First-principles data

A Ga atom (bonded to 4 O; 2.89 Å from the defect) at an O vacancy holding one H (charge +1; as H on metal; the missing O was bonded to 2 In, 1 Ga and 1 Zn; nearest metals In at 2.0 Å, Zn at 2.2 Å, In at 2.8 Å, Ga at 3.3 Å and Ga at 3.5 Å) in InGaZnO<sub>4</sub> (amorphous, quench rate = 270 K/ps) was studied in r2SCAN meta-GGA (remark: not checked against measurements; a learned potential made the glass; includes a lasting rearrangement of the glass; without the cell's charged background, about 0.2 eV higher per unit of positive charge; with the core hole its sign may differ), where its initial-state gallium 1s core-electron binding energy minus its mean value in the film without defects equals -0.12 eV and its initial-state contribution to the Ga 1s binding energy shift, referenced to the same atom with no defect present equals -0.22 eV.